[TM] Ti2AgAu3Ga2 [P4mm] (remark: doubtful: it includes the strain energy of another functional's geometry): TiAu2Ga–TiAg2Ga mixing energy (P4/mmm endmembers as reference) = -7.161 meV atom⁻¹